[DFT-r2SCAN] ScMo2Al4 in I4/mmm, neutral Mo-site vacancy (V_Mo), 28-site supercell: density of states within about 0.4 eV of the Fermi level = 0.433 states/eV per atom
[DFT-PBEsol] Sc8C4N in R-3m, O substituting for N, 1 in 4 (remark: doubtful: the average over energy may be far from the value at the Fermi level itself, and can even change the other way): density of states within about 0.4 eV of the Fermi level = 0.607 states/eV per atom
[DFT-PBEsol] Ta2NbVW2Mo2 in Cmcm: density of states within about 0.4 eV of the Fermi level = 0.738 states/eV per atom, energy of mixing from TaNbWMo and TaVWMo in the Cmmm structure = 11.02 meV/atom
[DFT-r2SCAN] Ti3Au3Zn3Al2Ga in P-1: density of states within about 0.4 eV of the Fermi level = 0.549 states/eV per atom, shear modulus (Hill average) = 63.32 GPa, Young's modulus (Hill average) = 164.0 GPa, energy of mixing from TiAuZnGa and TiAuZnAl in the Pmmm structure = 0.134 meV/atom, Poisson's ratio (Hill average) = 0.295, longitudinal speed of sound in a polycrystal = 4.828 km/s
[HSE12s] LaYCu4Si4 in Cmmm: density of states within about 0.4 eV of the Fermi level = 0.203 states/eV per atom, shear modulus (Hill average) = 77.83 GPa, Young's modulus (Hill average) = 188.6 GPa, highest zone-centre vibration of the computed cell = 431.9 cm⁻¹, Poisson's ratio (Hill average) = 0.212, longitudinal speed of sound in a polycrystal = 5.976 km/s
[DFT-HSE06] ScNiZn3 in Pm-3m, neutral Zn interstitial (Zn_i), 30-site supercell: density of states within about 0.4 eV of the Fermi level = 0.329 states/eV per atom
[LAK] AuAl7 in Fm-3m, neutral C interstitial, 64-atom cell: density of states within about 0.4 eV of the Fermi level = 0.320 states/eV per atom
[DFT-HSE06] Sc2NbSi2 in P4/mbm, Hf-on-Nb substitution (Hf_Nb), sublattice concentration 1/6: density of states within about 0.4 eV of the Fermi level = 0.578 states/eV per atom
[DFT-r2SCAN] La6Sn3O2 in I4/mmm: density of states within about 0.4 eV of the Fermi level = 0.491 states/eV per atom
[DFT-HSE06] Hf3Ti2Sb3 in P63/mcm: density of states within about 0.4 eV of the Fermi level = 0.625 states/eV per atom
[AM05] TiMoPd6 in Pmm2: density of states within about 0.4 eV of the Fermi level = 0.688 states/eV per atom
[r2SCAN+rVV10] A15 Cr3Ge, Mn-on-Ge substitution (Mn_Ge), sublattice concentration 1/8: density of states within about 0.4 eV of the Fermi level = 0.722 states/eV per atom, spin polarisation near the Fermi level = 1.63 %, largest spin moment on one atom = 2.744 μB
[DFT-HSE06] La2AlSi in Amm2: density of states within about 0.4 eV of the Fermi level = 0.674 states/eV per atom
[HISS] TiAuZnGa in Pmmm, neutral Au vacancy, 32-atom cell: density of states within about 0.4 eV of the Fermi level = 0.454 states/eV per atom
[HISS] Zr3Pt2PdZn3 in P31m: density of states within about 0.4 eV of the Fermi level = 0.490 states/eV per atom
[DFT-PBEsol] LaAg2O4 in C2/c, neutral O-site vacancy (V_O), 28-site supercell: density of states within about 0.4 eV of the Fermi level = 0.380 states/eV per atom
[DFT-r2SCAN] WMoSi4C6 in P3m1, B-on-Si substitution (B_Si) (site 1 of 4), sublattice concentration 1/16: density of states within about 0.4 eV of the Fermi level = 0.285 states/eV per atom
[r2SCAN+SOC] Y6AuSe5 in C2/m, P-on-Se substitution (P_Se) (site 3 of 3), 6.67% P substitution: density of states within about 0.4 eV of the Fermi level = 0.364 states/eV per atom
[rVV10] Hf3ZrS7Te in P3m1 (remark: doubtful): density of states within about 0.4 eV of the Fermi level = 0.198 states/eV per atom
[DFT-PBEsol] Au3Cu5 in Cmmm, Ag-on-Cu substitution (Ag_Cu) (site 1 of 3), sublattice concentration 1/20: density of states within about 0.4 eV of the Fermi level = 0.283 states/eV per atom
[r2SCAN+SOC] Ti2MoPd in Fm-3m: density of states within about 0.4 eV of the Fermi level = 0.536 states/eV per atom
[DFT-PBEsol] Ge7Si3C6 in Cm, P substituting for C (site 1 of 6), 16.7% P: density of states within about 0.4 eV of the Fermi level = 0.168 states/eV per atom
[DFT-r2SCAN] Ba2AgB2S6 in C2/m: density of states within about 0.4 eV of the Fermi level = 0.135 states/eV per atom
[DFT-r2SCAN] YCo4Ni8 in C2/m, neutral Ni vacancy (10-fold site), 26-atom cell: density of states within about 0.4 eV of the Fermi level = 0.939 states/eV per atom, spin polarisation near the Fermi level = -66.17 %, net spin moment of the cell = 22.05 μB, largest spin moment on one atom = 1.798 μB